Calculations on HgCd5O6 (space group C2/m) with HSE06 yield a theoretical smallest direct gap of 0.33 eV.